Calculated properties

TlLaSe2 in P63/mmc, element: Tl
functional: r²SCAN, harmonic
1D u_rms(Tl) at 298 K (r2SCAN): 0.167 Å